DFT results

- InGaZnO₄ (P2/m), Zn_Ga defect, Ga and Zn ordered in rows, charge 0, spin 1/2, about Cs symmetry, nucleus: In with 6 O at 2.15 to 2.25 Å, 3.15 Å from the atom with the most spin: HSE06 (remark: the isotropic part lacks core polarization) A_iso(¹¹⁵In) -12.8 MHz, b(¹¹⁵In) (A∥ = a + 2b) -0.41 MHz